{"compound": "V2MoRe", "space_group": "Fm-3m", "method": "DFT-r2SCAN", "modulus of rigidity (G) [GPa]": 118, "Young's modulus E [GPa]": 310}
{"compound": "Sc₃GeN₂", "space_group": "P6₃/mmc", "system": "(202̄1) face", "method": "r2SCAN+rVV10", "surface energy [J/m2]": 1.8}